Simulation summary

triclinic Cu2InScSe3S (P1)
functional: DFT (PBEsol)
computed band gap: 0.87 eV